Computed values

Calculations on Cu(C3H4N2)2(OH)(H2O)2⁺ (aq) (square pyramidal, doublet, ligand bound by 2 ring N, protonated at ring N ×2; ligand, in any protonation state: imidazole) with ωB97M-V/SMD//B3LYP-D4 with no outer waters yield a lowest Wiberg bond order from Cu to the ligand's ring N of 0.22, a highest Wiberg bond order from Cu to the ligand's ring N of 0.24, a WBI of the Cu–O(hydroxide) bond of 0.32, a lowest Cu–O(H2O) WBI of 0.05 and a WBI_max(Cu–OH₂) of 0.13.